Simulation summary

formula	space group	case	functional	remark	result
In<sub>2</sub>PAs	P3m1	neutral V<sub>As</sub> (site 1 of 4), 48-atom supercell	DSH	doubtful	calculated largest gap near E<sub>F</sub> 0.324 eV; net spin magnetisation per cell 1 μ_B
TaPd	P4/nmm	(100) surface, slab thickness = 9.8 Å	rVV10	doubtful: it includes the strain energy of another functional's geometry	specific surface energy 2.65 J m-2
In<sub>8</sub>PAs<sub>7</sub>	R3m	Zn<sub>In</sub> (site 8 of 8), 12.5% Zn substitution	r2SCAN	-	calculated energy of the lowest unoccupied state relative to the highest occupied state 0.000 eV
RbKPtTe<sub>2</sub>	Imm2	(100) surface, slab thickness = 10.0 Å	TM	doubtful: it includes the strain energy of another functional's geometry	specific surface energy 0.76 J m-2
La<sub>6</sub>BiAs<sub>3</sub>Te<sub>2</sub>	P-1	Lu<sub>La</sub> (next to 3 As, 2 Bi and 1 Te), 1/18 substitution	r2SCAN	-	lattice parameter a 4.457 Å; unit-cell parameter b 9.031 Å; c lattice constant 10.08 Å; doped-site bond distance d<sub>avg</sub>, averaged over the 6 nearest neighbours 3.076 Å; per-atom volume change ΔV/V<sub>0</sub> -1.180 %
CaTiF6	Fm-3m	-	r2SCAN	-	lattice parameter a 8.257 Å
Sr<sub>6</sub>AlGaO<sub>2</sub>	Fm-3m	-	BLYP	doubtful: the cell and its end members may not have kept one structure	alloy formation enthalpy from the Pm-3m parent compounds Sr<sub>3</sub>GaO and Sr<sub>3</sub>AlO 0.001 meV per atom
europous chloride	Pnma	(010) surface, slab thickness = 8.8 Å	r2SCAN	-	VBM depth below vacuum 3.86 eV
ZrNbAlC	P-6m2	(11-20) surface, slab thickness = 7.9 Å	HSE06	-	calculated E<sub>g</sub> 0.00 eV
Cu3AlIn2Se6	C2	-	r2SCAN+D3(BJ)	doubtful	low-frequency dielectric constant 12.3
K2Cu3Se4O12	P-1	-	BEEF-vdW	-	calculated largest gap near E<sub>F</sub> 2.367 eV; calculated energy of the lowest unoccupied state relative to the highest occupied state 0.354 eV
Pb<sub>2</sub>CdSeTe<sub>2</sub>	C2/m	neutral V<sub>Cd</sub> (next to 6 Te), supercell size: 36 atoms, reference: pure elements	LDA	-	ΔE<sub>f</sub> 1.26 eV
Ti<sub>2</sub>GeO<sub>6</sub>	P4<sub>2</sub>/mnm	(001) surface, slab thickness = 4.4 Å	r2SCAN+D3(BJ)-ATM	-	VBM depth below vacuum 5.26 eV
FeCo<sub>2</sub>Ga<sub>4</sub>	I4/mmm	neutral Co<sub>Fe</sub>, supercell size: 28 atoms, reference: pure elements	PET-OMat-S (machine-learned potential)	-	ΔE<sub>f</sub> -0.25 eV
In5Ga2P7	R3m	Sn substituting for Ga (site 1 of 2), 1 in 6	r2SCAN	-	lattice parameter a 4.117 Å; c lattice constant 70.16 Å; doped-site bond distance d<sub>avg</sub>, averaged over the 4 nearest neighbours 2.642 Å; per-atom volume change ΔV/V<sub>0</sub> 1.420 %
RuNi<sub>2</sub>Cu	Cm	Ag<sub>Cu</sub>, 1/9 substitution	r2SCAN	doubtful: two programs disagree under PBEsol	net spin magnetisation per cell 18.34 μ_B
Nb<sub>2</sub>VSi<sub>2</sub>	P4/mbm	-	r2SCAN	-	volume 15.0 Å^3/atom
orthorhombic perovskite magnesium titanium trioxide	Pnma	-	optPBE-vdW	-	harmonic average of the effective mass of holes over crystal directions 0.736 m_0
thallous triiodide	Pnma	(001) surface, slab thickness = 9.6 Å	r2SCAN	-	electron affinity 4.42 eV
ZrCo<sub>3</sub>B<sub>2</sub>	R-3m	-	r2SCAN+SOC	-	mean density of states in a window of roughly ±0.4 eV centred on E<sub>F</sub> 0.500 states/eV per atom
K<sub>4</sub>RuN<sub>6</sub>O<sub>12</sub>	R-3	neutral Ru<sub>i</sub>, supercell size: 46 atoms, reference: pure elements	AM05	doubtful: it includes the strain energy of another functional's geometry	ΔE<sub>f</sub> 2.19 eV
Zr<sub>5</sub>RuFe<sub>4</sub>	P4/mmm	(110) surface, slab thickness = 8.9 Å	MS0	-	work function φ 4.22 eV
MgZr<sub>3</sub>Pt<sub>2</sub>PdIn<sub>2</sub>	Amm2	(010) surface, slab thickness = 13.1 Å	SevenNet-0 (machine-learned potential)	-	specific surface energy 1.24 J m-2
NaH2I	P21/m	-	rev-vdW-DF2	-	volume 24.0 Å^3/atom
RbKMn<sub>2</sub>F<sub>6</sub>	I-42m	-	DD-RSH-CAM	not the ground state	calculated E<sub>g</sub> 8.08 eV
monoclinic lanthanum orthotantalate	P2<sub>1</sub>/c	Si<sub>O</sub> (site 4 of 4), 1/16 substitution	HSE06	-	lattice parameter a 7.935 Å; unit-cell parameter b 5.800 Å; c lattice constant 7.682 Å; doped-site bond distance d<sub>avg</sub>, averaged over the 2 nearest neighbours 2.128 Å; per-atom volume change ΔV/V<sub>0</sub> 6.707 %
GeBi<sub>2</sub>S<sub>2</sub>Te<sub>2</sub>	R3m	ultrathin sheet, 1-layer	r2SCAN	doubtful	electron affinity 3.88 eV
BaCaAs<sub>2</sub>	P-62m	-	r2SCAN	doubtful: the gap is so narrow that the bands may be inverted	harmonic average of the effective mass of holes over crystal directions 0.658 m_0
Zr5C4N	C2/m	Ge substituting for C (site 2 of 2), 1 in 12	HSE06	-	substitutional energy 2.88 eV
In<sub>6</sub>Al<sub>3</sub>GaP<sub>10</sub>	Pm	-	HSE06	-	calculated E<sub>g</sub> 1.92 eV
PdHg	P2<sub>1</sub>3	(001) surface, slab thickness = 13.0 Å	MS-PBEl	-	mean density of states in a window of roughly ±0.2 eV centred on E<sub>F</sub> 0.316 states/eV per atom
TaTi2O6	P42/mnm	(001) surface, 4.5 Å film	HSE06	doubtful: it includes the strain energy of another functional's geometry	specific surface energy 1.60 J m-2